{"compound": "trigonal Ti3Pt3BeSb2", "space_group": "P3m1", "method": "DFT-r2SCAN", "volume per atom [Å3/atom]": 19}
{"compound": "cubic Sb4Si3O12", "space_group": "P-43m", "method": "DFT-PBE", "magnetic moment per atom [Bohr magnetons per atom]": 0.0}